Simulation summary

CSi3 (No. 42) by DFT (r2SCAN) -> density of states within about 0.2 eV of the Fermi level 0.072 states/eV per atom
Na2MoBr6 (No. 148) by PBEsol+SOC -> density of states within about 0.2 eV of the Fermi level 0.598 states/eV per atom, largest spin moment on one atom 1.686 μB, largest orbital moment on one atom, in size 0.151 μB
ZrO (No. 225), with the lattice vectors of ZrC by LAK -> density of states within about 0.2 eV of the Fermi level 0.549 states/eV per atom, mean Fermi velocity 6.666 10⁵ m/s
NiAs-type SnCu (P63/mmc) by hybrid DFT (HSE06) -> density of states within about 0.2 eV of the Fermi level 0.259 states/eV per atom, mean Fermi velocity 13.49 10⁵ m/s
Ti2Pt2Cu2InAl (P-4m2) by BEEF-vdW -> density of states within about 0.2 eV of the Fermi level 0.473 states/eV per atom
Au3Al (No. 194) by DFT (LDA) -> density of states within about 0.2 eV of the Fermi level 0.327 states/eV per atom
La3Ni2Au (No. 123) by HISS -> density of states within about 0.2 eV of the Fermi level 0.684 states/eV per atom, shear modulus (Hill average) 16.27 GPa, Young's modulus (Hill average) 45.17 GPa, elastic constant C11 110.1 GPa, elastic constant C12 41.60 GPa, elastic constant C13 47.86 GPa
Sc3Sn (No. 194) by DFT (r2SCAN) -> density of states within about 0.2 eV of the Fermi level 1.642 states/eV per atom
ZrNiCu4 (F-43m), on the lattice of ZrAuCu4 by r2SCAN-L -> density of states within about 0.2 eV of the Fermi level 0.462 states/eV per atom
1T-TiTe2, uniaxial [1-100] strain of +1% by SCAN+rVV10 -> density of states within about 0.2 eV of the Fermi level 0.434 states/eV per atom, mean Fermi velocity 4.025 10⁵ m/s, energy relative to the unstrained cell 0.306 meV/atom, uniaxial stress, positive in tension 0.606 GPa
SrCuGe2 (R-3m) by r2SCAN+rVV10 -> density of states within about 0.2 eV of the Fermi level 0.281 states/eV per atom, mean Fermi velocity 7.613 10⁵ m/s
Ta2CuAl5 (No. 123) by rSCAN -> density of states within about 0.2 eV of the Fermi level 0.485 states/eV per atom